When the first-order saddle point on the gas-phase protolysis pathway from RhF<sub>6</sub> + H<sub>2</sub>O<sub>2</sub> to Rh(OOH)F<sub>5</sub> + HF (reaction path with spin multiplicity 2) is calculated with ωB97X-D3(BJ), the interatomic distance R(H-F) of the incipient bond is 0.94 Å and the forming-bond H-F Mayer BO is 0.90.